Simulation summary

Q: What does r2SCAN meta-GGA give for Te on Si's site next to interstitial C in diamond cubic Si [Fd-3m] (in its lowest form at each charge)?
A: The lowest principal elastic dipole moment at charge +2 and EF = Ev (positive sign: defect expands the lattice) is 3.9 eV, the intermediate principal value of the elastic dipole tensor (positive = expansive) for charge state +2, Fermi level at the VBM is 11.1 eV and the P1 in the +2 charge state for EF = Ev (elastic dipole principal values ordered P1 ≥ P2 ≥ P3, positive for dilatation of the crystal) is 20.7 eV.

Task: estimate the transition-state theory on r²SCAN+rVV10 result for an In adatom on Cu(100) (remark: this method missed its lab check on barriers; the prefactor is assumed, and may be tenfold off).
Answer: single-path rate of place exchange between adatom and surface atom at 25 °C 0.0011 s⁻¹, single-path rate of place exchange between adatom and surface atom at 100 °C 1.3 s⁻¹, single-path rate of place exchange between adatom and surface atom at 250 °C 4100 s⁻¹ and single-path rate of place exchange between adatom and surface atom at 400 °C 360000 s⁻¹

Q: What does GGA-PBEsol give for diffusion of the interstitial C along the (011) twin boundary in C54 TiSi2 (with a the shortest axis and c the longest) (remark: not checked against measurements)?
A: The ΔE_seg (reference: same defect in bulk TiSi2, negative = segregation favored) is -0.18 eV.

Task: estimate the r²SCAN+rVV10 result for a bilayer of GaSe-type GaInTe2 (Te-In-Ga-Te from the bottom) on GaSe-type GaInTe2 (Te-Ga-In-Te from the bottom) sliding from AbbA BccB to AbbA CaaC stacking (sites lettered from the bottom, anions in capitals) (remark: not checked against measurements).
Answer: lattice const. (fixed to the 1L value) 4.176 Å, magnitude of the electrostatic potential step across a lone GaSe-type GaInTe2 layer on this lattice 0.125 V, change in the electrostatic potential step (top vacuum minus bottom vacuum) 51.5 mV, switchable vertical polarization in 2D (half the absolute difference in areal dipole density between the two states) 0.228 pC/m, energy per unit area required to separate the layers 14.56 meV/Å^2 and barrier to relative in-plane translation of the layers 18.56 meV per unit cell

Task: estimate the rev-vdW-DF2//r²SCAN+rVV10 result for the ligand transfer F* + Sn(acac)2 → acac* + SnF(acac), which hands acac to a top Al atom (originally bonded to 5 F) on α-AlF3(01-12) at its fivefold site (1.92 nm² cell) (remark: not checked against measurements).
Answer: energy of the lowest-energy bound state located relative to the separated reactants -3.75 eV and ΔEr from the lowest-energy bound state found to the separated products 2.42 eV

Q: What does RPBE give for Cl on the Al site at the metastable θ-CuAl2(001) (Al-terminated)‖WC-type TaN(0001) (N-terminated) coincidence interface (one solute atom per 1.08 nm², matched at 3:15 surface cells, rotated by 15°, TaN strained by 0.1% and -3.7%) (remark: not checked against measurements; an idealized interface, with no sites tried inside the TaN; the clean interface may be only metastable; may depend strongly on the coverage; a lower structure may exist; the solute relaxes over 1 Å off that site)?
A: The solute binding energy at the most stable site relative to a substitutional site in bulk CuAl2, negative if bound is -1.17 eV.

Q: What does DD-r²SCAN give for Cl on C's site next to interstitial H in 4H-SiC [P63mc] (on the quasi-cubic site of C, net spin 1 μB at charge +1 and 0 μB at charge 0, in a metastable form at charge 0) (remark: depends on the cell's size)?
A: The charge-state transition level (+/0) referenced to the VBM is 2.89 eV and the donor ionization energy (+/0) is 0.61 eV.

Q: What does r²SCAN on r²SCAN+rVV10 geometries give for one He atom in TiSi2O6 (amorphous) (at one cell's lowest site, centred 3.2 Å from the nearest atom of the undisturbed glass, closest contact He to O 3.20 Å) (remark: not checked against measurements; a learned potential made the glass)?
A: The dissolution energy (referenced to the free gas, negative if favorable) is -0.01 eV.

Task: estimate the G0W0@ωB97X-D3(BJ)//ωB97X-D3(BJ) result for gaseous CoF2(OH) (name: difluoro(hydroxo)cobalt) (remark: not checked against measurements).
Answer: binding energy of occupied level 7 counted down from the HOMO, degenerate levels counted once 14.3 eV, binding energy of occupied level 8 counted down from the HOMO, degenerate levels counted once 14.6 eV, binding energy of occupied level 9 counted down from the HOMO, degenerate levels counted once 14.6 eV, binding energy of occupied level 10 counted down from the HOMO, degenerate levels counted once 15.1 eV, binding energy of occupied level 11 counted down from the HOMO, degenerate levels counted once 15.3 eV and binding energy of occupied level 12 counted down from the HOMO, degenerate levels counted once 15.7 eV

Task: estimate the RPBE on r²SCAN geometries result for Sn_C in WC [P-6m2, #187] (remark: not checked against measurements).
Answer: Sn impurity formation energy, referenced to bulk Sn and diamond 9.65 eV

Task: estimate the r²SCAN ΔSCF result for an In atom (with a share of the trapped electrons; neighbours O at 2.11, 2.11 and 2.19 Å; nearest metal Ga at 2.62 Å; 1.33 Å from the defect) at an O vacancy with one H 2.7 Å away (charge -1; as H on metal; the missing O was bonded to 1 In, 1 Ga and 1 Zn; the metals nearest to the vacant site are In at 1.3 Å, Ga at 1.6 Å, Zn at 2.7 Å, In at 3.1 Å and Ga at 3.4 Å) in a-InGaZnO4 obtained at a quenching rate of 270 K ps⁻¹ (remark: not checked against measurements; a learned potential made the glass; metals trap two of the electrons, and in HSE06 such forms are almost never as stable as charge +1; without the cell's charged background, about 0.2 eV higher per unit of positive charge).
Answer: In 3d binding energy relative to the average for indium in the defect-free film -0.02 eV

Task: estimate the collision-limit rate theory on PW6B95-D3(BJ)//ωB97X-D3(BJ) result for the gas-phase ligand-exchange reaction ScCl3 + Ga(CH3)3 → Sc(CH3)Cl2 + Ga(CH3)2Cl (remark: not checked against measurements; no saddle was found, and the real rate may be far lower).
Answer: common logarithm of an upper bound on the second-order rate coefficient in cm³ molecule⁻¹ s⁻¹ at 100 °C in the infinite-pressure limit -17.5, common logarithm of an upper bound on the second-order rate coefficient in cm³ molecule⁻¹ s⁻¹ at 200 °C in the infinite-pressure limit -15.5, common logarithm of an upper bound on the second-order rate coefficient in cm³ molecule⁻¹ s⁻¹ at 300 °C in the infinite-pressure limit -14.2 and common logarithm of an upper bound on the second-order rate coefficient in cm³ molecule⁻¹ s⁻¹ at 400 °C in the infinite-pressure limit -13.2